crystal  system  theory  remark  log10 rate constant (cm3 molecule-1 s-1, 100 °C, high-P limit)  log10 rate constant (cm3 molecule-1 s-1, 200 °C, high-P limit)  log10 rate constant (cm3 molecule-1 s-1, 300 °C, high-P limit)  log10 rate constant (cm3 molecule-1 s-1, 400 °C, high-P limit)
protolytic elimination of HCl from TiCl$_{2}$F$_{2}$ + HF to form TiClF$_{3}$ in the gas phase  -  transition-state theory with Eckart tunneling on CCSD(T)//ωB97X-D3(BJ)  the same calculation in ωB97M-V missed its lab check on rates; its basis overbinds saddles with such heavy atoms, so the barrier is probably too low  -17.6  -16.6  -16.0  -15.5
the gas-phase ligand exchange Rh(EtCp)(cod) + Al(CH3)3 → Rh(CH3)(cod) + Al(EtCp)(CH3)2  cod: 1,5-cyclooctadiene  transition-state theory with Eckart tunneling on r²SCAN-D4//ωB97X-D3(BJ)  not checked against measurements  -29.2  -24.7  -22.5  -21.4